DFT results

Formula & Symmetry & System & Functional & Remark & Result \\
\hline
AgNCO & R-3 & B substituting for N, 1 in 12 & PBEsol & doubtful: the cell isn't fully relaxed & net spin magnetisation per cell 2 μ_B; max. atomic spin moment m$_s$ 0.468 μ_B \\
Y$_3$IrPdAgIn$_3$ & P3 & - & r²SCAN+SOC & - & electronic DOS in a window of about ±0.4 eV centered on the Fermi energy 0.498 states/eV per atom \\
Ba$_4$MgIn(110) surface & P4/mmm & 6.0 Å film & r²SCAN & doubtful & electronic DOS in a window of about ±0.2 eV centered on the Fermi energy 1.146 states/eV per atom \\
RbFeS2 & Immm & Mg substituting for Fe, 1 in 8 & HSE06 & doubtful: it includes the strain energy of another functional's geometry & ΔE$_{sub}$ 0.33 eV \\
Cd$_2$Zn$_3$S$_2$Te$_3$ & Cm & cadmium-site gallium (Ga$_{\mathrm{Cd}}$) (next to 4 Te), 1 in 6 & HSE12s & doubtful & net spin magnetisation per cell 0.500 μ_B; max. atomic spin moment m$_s$ 0.133 μ_B \\
ScMnGe(001) surface & P4/nmm & 13.4 Å film & HSE06 & doubtful: it includes the strain energy of another functional's geometry & γ$_{surf}$ 1.12 J/m^2 \\
Bi$_3$InS$_6$(010) surface & P2$_1$/m & 6.0 Å film & HSE06 & - & electron affinity (EA) 4.16 eV \\
rhombohedral chromium(III) chloride & R-3 & free-standing 2D crystal, 1 layer & LDA & - & electron affinity (EA) 5.11 eV \\
beta-ZnP2 & P21/c & Pd substituting for P (site 4 of 4), 6.25% Pd & r²SCAN+D3(BJ)-ATM & doubtful & net spin magnetisation per cell 0.333 μ_B; max. atomic spin moment m$_s$ 0.059 μ_B \\
BaAgInP2 & C2/m & - & HSE06 & - & ΔE$_f$ -0.56 eV/atom \\
Cs$_3$Cl$_2$Br & P-3m1 & - & HSE06 & - & calculated direct band gap 5.652 eV \\
NbW$_3$Mo$_6$(010) surface & P2$_1$/m & 6.7 Å film & HSE12s & - & calculated E$_g$ 0.00 eV \\